## ScGaAl8N10 (Cm)
LAK results
remark: doubtful: it includes the strain energy of another functional's geometry
formation energy referenced to the Imm2 phases of GaAl₄N₅ and ScAl₄N₅: 3.472 meV/atom